Calculated properties

trigonal Ta2VSi2C5 (space group P3m1) by r2SCAN+SOC → formation energy per atom -0.10 eV per atom
rhombohedral MgZn2Sn2Se5 (space group R3m) by PET-OMat-S (machine-learned potential) → formation energy per atom -0.55 eV per atom